First-principles data

Q: What does DFT-LDA give for an intermetallic MgYNiCu(110) slab (No. 216) (11.4 Å thick film) (remark: doubtful: it includes the strain energy of another functional's geometry)?
A: The surface energy is 1.51 J/m².

Task: estimate the r²SCAN+D3(BJ) result for Sn2Ge2SSe7 (No. 156).
Answer: lattice constant a 3.692 Å and lattice constant c 24.50 Å

Task: estimate the DFT (PBEsol) result for a (110)-oriented slab of intermetallic PdNi4 (parent-cubic {100} orientation, thickness of about 9 Å, with replacement of the outermost palladium by iron).
Answer: density of states within about 0.2 eV of the Fermi level 1.470 states/eV per atom, spin polarisation near the Fermi level -78.15 % and largest spin moment on one atom 3.172 μB

Q: What does DFT-LDA give for O substituting for N (site 2 of 3) in Hf4Zr2CN5 (C2/m) (1 in 15)?
A: The density of states within about 0.4 eV of the Fermi level is 0.283 states/eV per atom.

Task: estimate the DFT-LDA result for a neutral Nb vacancy (site 3 of 3) in TiNb5C3 (R3) (36-atom cell, from the pure elements) (remark: doubtful: it includes the strain energy of another functional's geometry).
Answer: formation energy 5.35 eV

Task: estimate the OFR2 result for ZrP2O6F2 (No. 164).
Answer: electron effective mass 1.10 electron masses

Task: estimate the HSE06 hybrid DFT result for the (110) surface of Mg2Sc2MnS6 (C2/m) (10.4 Å film).
Answer: largest spin moment on one atom 4.508 μB

Task: estimate the r2SCAN meta-GGA result for intermetallic AgGa6 (No. 123).
Answer: density of states within about 0.4 eV of the Fermi level 0.345 states/eV per atom

Q: What does DFT (PBEsol) give for MgAg2SnTeSe3 (No. 8)?
A: The volume is 28.1 Å³ per atom.

Task: estimate the r2SCAN meta-GGA result for an intermetallic V4Cr(10-11) slab (No. 166) (3.4 Å thick film).
Answer: work function 3.68 eV

Q: What does r²SCAN+D3(BJ) give for a 2D slab of Mg2Ga2S2Se3 (No. 164) (2 ML)?
A: The cleavage energy is 0.28 J/m².

Task: estimate the HSE06 hybrid DFT result for a neutral Cs-on-K antisite in CsK2Au3Sb2 (R-3m) (32-atom cell).
Answer: calculated widest gap near the Fermi level 1.450 eV and calculated gap between filled and empty levels 1.450 eV

Q: What does HSE06 hybrid DFT give for a neutral C vacancy in CsCuC2 (P42/mmc) (32-atom cell, from the pure elements) (remark: doubtful: it includes the strain energy of another functional's geometry)?
A: The formation energy is 3.66 eV.

Q: What does DFT (PBEsol) give for a Ti atom occupying a Ta lattice site (site 1 of 2) in tantalum chromium carbide (Ta4Cr3C7) (No. 146) (site fraction 1/8) (remark: doubtful)?
A: The spin polarisation near the Fermi level is 11.98 % and the largest spin moment on one atom is 1.570 μB.

Q: What does r2SCAN meta-GGA give for an intermetallic WCo3Al2(110) slab (No. 123) (3.9 Å thick film)?
A: The surface energy is 2.45 J/m².

Q: What does r²SCAN+rVV10 give for an intermetallic V11Co(001) slab (No. 71) (18.4 Å thick film)?
A: The work function is 4.93 eV.

Task: estimate the DFT (PBEsol) result for a neutral Zr vacancy (site 1 of 2) in Zr2Ti2CrN5 (R3m) (40-atom cell, from the pure elements).
Answer: formation energy 3.11 eV

Q: What does r²SCAN+rVV10 give for the (101) surface of PdS (P42/mmc) (6.0 Å film)?
A: The work function is 5.93 eV.

Task: estimate the vdW-DF3-opt1 result for intermetallic SrZn2In (No. 160) (remark: doubtful: it includes the strain energy of another functional's geometry).
Answer: formation energy -0.28 eV per atom

Task: estimate the HSE06 hybrid DFT result for an intermetallic Au3Ag2Sn2(100) slab (No. 12) (9.9 Å thick film) (remark: doubtful).
Answer: density of states within about 0.2 eV of the Fermi level 0.291 states/eV per atom

Q: What does r2SCAN meta-GGA give for a W atom occupying a Sc lattice site in scandium carbide (Sc4C3) (No. 220) (site fraction 1/16)?
A: The lattice constant a is 7.176 Å, the mean distance from the doped site to its 3 nearest neighbours is 2.109 Å and the change in volume per atom is -1.783 %.

Task: estimate the MACE-MPA-0 (machine-learned potential) result for Zr4C3P (No. 166).
Answer: formation energy -0.99 eV per atom

Q: What does HSE06 hybrid DFT give for a Pt atom occupying a Ni lattice site in iron nickel arsenide (FeNiAs) (No. 189) (site fraction 1/9) (remark: not the ground state; doubtful: it includes the strain energy of another functional's geometry)?
A: The substitution energy is 0.04 eV.

Q: What does r2SCAN meta-GGA give for intermetallic MgRu4FeGa2 (No. 123) (remark: not the ground state)?
A: The density of states within about 0.4 eV of the Fermi level is 0.776 states/eV per atom, the spin polarisation near the Fermi level is 18.87 % and the largest spin moment on one atom is 2.684 μB.